Task: estimate the r²SCAN with HSE06 band edges result for In_N in cubic indium nitride (remark: further charges may be stable).
Answer: (+1/0) thermodynamic transition level above the valence band edge 0.46 eV and (+1/0) thermodynamic transition level below the conduction band edge 0.01 eV

Q: What does r²SCAN+rVV10 with HSE06 band edges give for O on Te's site in rock-salt PbTe (Fm-3m)?
A: The (0/-2) thermodynamic transition level above the valence band edge is 1.02 eV and the (0/-2) thermodynamic transition level below the conduction band edge is 0.13 eV.

Q: What does r²SCAN+rVV10 with HSE06 band edges give for N_S in Cd4SeS3 (R3m) (Wyckoff position 3a (0, 0, 0.06)) (remark: further charges may be stable)?
A: The (0/-1) thermodynamic transition level above the valence band edge is 0.30 eV and the (0/-1) thermodynamic transition level below the conduction band edge is 1.41 eV.

Task: estimate the DFT-HSE06 result for Zn on Ti's site in ZnTi(BO3)2 (P21/c) (remark: further charges may be stable).
Answer: (-1/-2) thermodynamic transition level above the valence band edge 1.25 eV and (-1/-2) thermodynamic transition level below the conduction band edge 3.14 eV

Task: estimate the r²SCAN with HSE06 band edges result for K_Ba in 6H-Ta2Ba4O9 (P6_3/m) (4f site at (1/3, 2/3, 0.13)) (remark: further charges may be stable).
Answer: (+1/-1) thermodynamic transition level above the valence band edge 1.04 eV and (+1/-1) thermodynamic transition level below the conduction band edge 4.55 eV

Q: What does r²SCAN with HSE06 band edges give for Al on Ti's site in geikielite (MgTiO3) (R-3)?
A: The (0/-1) thermodynamic transition level above the valence band edge is 1.51 eV and the (0/-1) thermodynamic transition level below the conduction band edge is 3.80 eV.

Q: What does DFT-HSE06 give for interstitial Li in PtS2 (R-3m) (remark: further charges may be stable)?
A: The (+1/0) thermodynamic transition level above the valence band edge is 2.00 eV and the (+1/0) thermodynamic transition level below the conduction band edge is 0.07 eV.

Task: estimate the DFT-HSE06 result for Al_Ti in TiSrN2 (P4/nmm) (remark: further charges may be stable).
Answer: (0/-1) thermodynamic transition level above the valence band edge 0.51 eV and (0/-1) thermodynamic transition level below the conduction band edge 1.45 eV

Q: What does DFT-r2SCAN give for the Cd_Ga–O_P pair in gallium phosphide?
A: The (0/-2) thermodynamic transition level above the valence band edge is 1.56 eV.

Task: estimate the DFT-HSE06 result for v_Na in moskvinite-(Y) (YNa2KSi6O15) (remark: further charges may be stable).
Answer: (0/-1) thermodynamic transition level above the valence band edge 0.76 eV and (0/-1) thermodynamic transition level below the conduction band edge 5.95 eV

Q: What does r²SCAN with HSE06 band edges give for Ti_Al in Al2Ru3Si3 (P-1) (2i site at (0.42, 0.67, 0.06)) (remark: further charges may be stable)?
A: The (+1/0) thermodynamic transition level above the valence band edge is 0.21 eV and the (+1/0) thermodynamic transition level below the conduction band edge is 0.40 eV.

Task: estimate the DFT-HSE06 result for Mg on In's site in In2TeO6 (P321) (site 3f at 0.71 0 0.5) (remark: further charges may be stable).
Answer: (0/-1) thermodynamic transition level above the valence band edge 0.93 eV and (0/-1) thermodynamic transition level below the conduction band edge 2.16 eV

Q: What does DFT-HSE06 give for N_O in Cr2BiAgO8 (I-4) (Wyckoff position 8g (0.13, 0.74, 0.83)) (remark: By its imaginary polar vibration the perfect crystal would distort at 0 K, and these numbers are for the undistorted form)?
A: The (+3/+2) thermodynamic transition level above the valence band edge is 0.70 eV and the (+3/+2) thermodynamic transition level below the conduction band edge is 1.85 eV.

Q: What does DFT-r2SCAN give for O_As in aluminum arsenide?
A: The (+1/0) thermodynamic transition level above the valence band edge is 1.16 eV and the (0/-1) thermodynamic transition level above the valence band edge is 1.27 eV.

Task: estimate the r²SCAN+rVV10 with HSE06 band edges result for v_Te in ScSbTe3 (Pnma) (Wyckoff 4c, x = 0.29, y = 0.25, z = 0.21) (remark: further charges may be stable).
Answer: (+2/0) thermodynamic transition level above the valence band edge 0.19 eV, (+2/0) thermodynamic transition level below the conduction band edge 0.96 eV, (0/-1) thermodynamic transition level above the valence band edge 0.55 eV, (0/-1) thermodynamic transition level below the conduction band edge 0.61 eV, (-1/-2) thermodynamic transition level above the valence band edge 0.82 eV and (-1/-2) thermodynamic transition level below the conduction band edge 0.34 eV

Task: estimate the r²SCAN with HSE06 band edges result for Al_Hf in HZO (Cmmm).
Answer: (0/-1) thermodynamic transition level above the valence band edge 0.88 eV and (0/-1) thermodynamic transition level below the conduction band edge 4.42 eV